According to HSE06 on r2SCAN+rVV10 geometries, P21/c ZrO2 with 18.8% of the cations replaced by Lu, charge-balanced by O vacancies at 4.69% site concentration (zero stress, one Zr26Lu6O61 special quasirandom structure (SQS)) (remark: not checked against measurements; the monoclinic phase is strongly distorted) has a calculated electronic band gap (counting any defect levels) of 5.26 eV.
According to HSE06 on r2SCAN+rVV10 geometries, polar Pca2₁ Hf0.5Zr0.5O2 containing Al on 6.25% of cation sites together with compensating O-site vacancies on 1.56% of O sites (film constrained in plane to the (111) net of the polar phase, biaxially strained by -1%, own lowest-energy orientation, alloy modeled by one Hf15Zr15Al2O63 SQS) (remark: not checked against measurements) has a calculated electronic band gap (counting any defect levels) of 5.24 eV.
According to HSE06, polar Pca2₁ ZrO2 containing Y on 6.25% of cation sites together with compensating O-site vacancies on 1.56% of O sites (zero stress, one Zr30Y2O63 special quasirandom structure (SQS)) (remark: not checked against measurements) has a calculated electronic band gap (counting any defect levels) of 4.93 eV.
At the r2SCAN+rVV10 level, antipolar orthorhombic (Pbca) HfO2 with La on 6.25% of the cation sites and Nb on 6.25% of the cation sites (stress-free, one quasi-random Hf28La2Nb2O64 cell) (remark: not checked against measurements) shows a calculated electronic band gap (counting any defect levels) of 3.43 eV.